TiO<sub>2</sub>-ended tetragonal SrTiO<sub>3</sub>(001) after HF adsorption at 2.5 per nm² on the bare surface, 1.21 nm² cell | r2SCAN+rVV10 (remark: a rebuilt layer, which a real surface needn't reach; from a provisional projection) | average F–Sr ICOHP of added F atoms bonded to 2 Sr and 2 Ti: -0.65 eV | ⟨ICOBI⟩_F–Sr bond order for added F with 2 Sr and 2 Ti neighbours: 0.06 | average ICOHP per F–Ti bond, added F bound to 2 Sr and 2 Ti: -2.08 eV | average F–Ti bond order (ICOBI) for added F coordinated to 2 Sr and 2 Ti: 0.23